Computed values

| crystal | space group | method | magnetic moment [μ_B/atom] |
|---|---|---|---|
| silver zinc gallium selenide AgZnGaSe3 | I-42d | r2SCAN+rVV10 | 0.00 |
| BaGaAlSe4 | P4/nbm | r2SCAN+rVV10 | 0.00 |